Computed values

a free-standing (111) film of 5 cation layers cut from cubic P-43m HfO2, at -4.5% biaxial strain, bare, held to its symmetry by r2SCAN+rVV10 (remark: not checked against measurements; keeps its phase only while its symmetry is held) → mean bond length in cation layer 1 (counted from the polarization's positive face) 2.141 Å, mean bond length in cation layer 2 (counted from the polarization's positive face) 2.136 Å, mean bond length in cation layer 3 (counted from the polarization's positive face) 2.138 Å, mean bond length in cation layer 4 (counted from the polarization's positive face) 2.137 Å, mean bond length in cation layer 5 (counted from the polarization's positive face) 2.152 Å
freestanding Hf₀.₅Zr₀.₅O₂ membrane with (100) faces and 6 cation layers, derived from the monoclinic P21/c polymorph, Hf and Zr in alternate planes, at -1.5% biaxial strain, bare by r2SCAN+rVV10 (remark: not checked against measurements) → mean bond length in cation layer 1 (counted from the surface, mean of both faces) 2.076 Å, mean bond length in cation layer 2 (counted from the surface, mean of both faces) 2.121 Å, mean bond length in cation layer 3 (counted from the surface, mean of both faces) 2.126 Å
free-standing (011) slab of polar orthorhombic (Pca21) ZrO₂ with 8 cation layers, polar axis c, with 5 H2O taken up on each face per 38 Å² cell by r2SCAN+rVV10 (remark: not checked against measurements) → mean bond length in cation layer 1 (counted from the polarization's positive face) 2.134 Å, mean bond length in cation layer 2 (counted from the polarization's positive face) 2.147 Å, mean bond length in cation layer 3 (counted from the polarization's positive face) 2.135 Å, mean bond length in cation layer 4 (counted from the polarization's positive face) 2.135 Å, mean bond length in cation layer 5 (counted from the polarization's positive face) 2.131 Å, mean bond length in cation layer 6 (counted from the polarization's positive face) 2.138 Å